[PBEsol on HSE06 geometries] zinc(II) oxide, sulfur-sodium pair (SO–NaZn), charge 0, spin 1/2, about C3v symmetry, nucleus: Zn with 4 O at 1.98 Å, 3.15 Å from the atom with the most spin (remark: this charge is never the stable one; not a gapped ground state in this method; the isotropic part lacks core polarization): isotropic ⁶⁷Zn hyperfine coupling a = -4.40 MHz, axial ⁶⁷Zn hyperfine coupling b (A∥ = a + 2b) = -0.02 MHz